First-principles data

Crystal, Symmetry, Case, Method, Remark, Result
HfGa2-type TiAl2, -, "W substituting for Al (next to 8 Al and 4 Ti), 1 of 16 replaced", r2SCAN+rVV10, -, DOS within ~0.4 eV of EF 0.455 states/eV per atom
Al9 Mo1 Pt1 W1, P312, -, r²SCAN, -, DOS within ~0.4 eV of EF 0.443 states/eV per atom
La2 Ni1, C2/m, "neutral O interstitial defect, 30-site supercell", PBEsol, -, DOS within ~0.4 eV of EF 1.130 states/eV per atom
L12 TaRh3, -, "Y substituting for Ta, 1 of 8 replaced", HISS, -, DOS within ~0.4 eV of EF 0.347 states/eV per atom
ScTiRh, P4/nmm, "Au substituting for Rh, 1 in 8", HISS, -, DOS within ~0.4 eV of EF 0.491 states/eV per atom
Pt3 S3 Se2 Te1, P3m1, -, HSE06+D3(BJ), doubtful: it relaxed to a cell whose proportions differ from the given one's by over 8%, DOS within ~0.4 eV of EF 0.179 states/eV per atom
Ag2 Al2 Sr1, P4/nmm, -, PBEsol, -, DOS within ~0.4 eV of EF 0.529 states/eV per atom
ScTe, Fm-3m, -, rMS-RPBEl, -, DOS within ~0.4 eV of EF 0.791 states/eV per atom
CaLa2CrO6, R-3, "Cl substituting for O, 1 in 18", rMS-RPBEl, "doubtful: the cells may differ in a second way, such as a distortion that only some of them made, so their differences needn't come from the stated change", DOS within ~0.4 eV of EF 0.189 states/eV per atom
InGa4AlN3As3, P3, -, HSE06, -, DOS within ~0.4 eV of EF 0.081 states/eV per atom
Ca2 Ir1 Rh1 Si2, P21/m, -, PBEsol, -, DOS within ~0.4 eV of EF 0.480 states/eV per atom
Al8 Cu1 Ir2 Pt1, P422, "neutral Ir vacancy (next to 8 Al and 2 Cu), 24-site supercell", TASK, -, DOS within ~0.4 eV of EF 0.340 states/eV per atom
C3 N3 Ti4 V2, P3m1, -, PBEsol, -, DOS within ~0.4 eV of EF 0.435 states/eV per atom
D022 niobium trialuminide, -, "Hf substituting for Al (site 1 of 2), 1 of 27 replaced", PBEsol, -, DOS within ~0.4 eV of EF 0.213 states/eV per atom
Co3 Si1, P63/mmc, "vanadium substituting for Co, 1 of 18 replaced", r2SCAN+rVV10, -, DOS within ~0.4 eV of EF 0.982 states/eV per atom
γ-nickel, -, "Re substitutional, 1 of 27 replaced", PBEsol, -, DOS within ~0.4 eV of EF 1.490 states/eV per atom; spin polarization near the Fermi level -46.32 %; total magnetic moment per cell 12.51 μB; maximum local spin moment 0.667 μB
Ag3 Pt1, P-6m2, "Ni substituting for Pt, 1 of 9 replaced", HSE06, -, DOS within ~0.4 eV of EF 0.291 states/eV per atom
Ag2 Hg1 Se2 Sn1 Te2, Fmm2, "Bi substituting for Hg, 1 of 4 replaced", HSEsol, -, DOS within ~0.4 eV of EF 0.111 states/eV per atom
Al1 Ga2 Sr1, Pnma, "Sn substituting for Al, 1 of 8 replaced", PBEsol, -, DOS within ~0.4 eV of EF 0.307 states/eV per atom
wurtz-kesterite Ag2FeSiS4, -, "neutral Ag interstitial, 32-site supercell", r²SCAN, -, DOS within ~0.4 eV of EF 0.178 states/eV per atom; spin polarization near the Fermi level -99.98 %; total magnetic moment per cell 15 μB; maximum local spin moment 3.226 μB
Ga8 Mn1 Y2, Cmmm, "La substituting for Y, 1 of 6 replaced", PBEsol, -, DOS within ~0.4 eV of EF 0.490 states/eV per atom; spin polarization near the Fermi level -30.62 %; total magnetic moment per cell 5.025 μB; maximum local spin moment 1.846 μB
palladium silicide, P31m, "Bi substituting for Pd (4-fold site), 1 of 18 replaced", r2SCAN+SOC, -, DOS within ~0.4 eV of EF 0.261 states/eV per atom
TaNbNi4Cu2, Pmm2, -, PBEsol, -, DOS within ~0.4 eV of EF 0.603 states/eV per atom; ΔH_mix relative to NbNi2Cu (Pmmn) and TaNi2Cu (Pmmn) 0.093 meV/atom
Ba3Ir4Ge4, I-42m, "Co substituting for Ir, 1 in 12", r2SCAN+rVV10, -, DOS within ~0.4 eV of EF 0.531 states/eV per atom
Pd6 S1, P-31c, "Ni substituting for Pd, 1 of 36 replaced", PBEsol, -, DOS within ~0.4 eV of EF 0.683 states/eV per atom
MgLa2Ge2, P4/mbm, -, LDA, -, DOS within ~0.4 eV of EF 0.399 states/eV per atom
Mo3 Nb1 S4 Se4, P-6m2, "Cl substituting for Se (next to 3 Nb), 1 of 16 replaced", HSE06+D3(BJ), -, DOS within ~0.4 eV of EF 0.122 states/eV per atom
G-phase MnAl12, -, "Nb substituting for Mn, 1 of 4 replaced", PBEsol, -, DOS within ~0.4 eV of EF 0.338 states/eV per atom
Ti2ZnO, P21/m, "neutral Zn vacancy, 32-atom cell", r2SCAN+D3(BJ)-ATM, -, DOS within ~0.4 eV of EF 0.695 states/eV per atom
Nb14 Rh1 Ta1, P4/mmm, "neutral Nb vacancy (site 4 of 5), 32-site supercell", r2SCAN+SOC, -, DOS within ~0.4 eV of EF 1.007 states/eV per atom
Al1 Y2 Zn1, Fm-3m, "neutral Zn on the Al site, 32-site supercell", LDA, -, DOS within ~0.4 eV of EF 0.718 states/eV per atom
Mo3 Ti1 V8, P3m1, -, PBEsol, -, DOS within ~0.4 eV of EF 0.815 states/eV per atom